DFT results

Compound	Functional	Remark	Calculated binding energy of the exciton that the optical gap counts [eV]
double perovskite Ba2InSbO6	the Wannier-Mott model (on r2SCAN's masses and permittivity)	by the Wannier-Mott model	0.13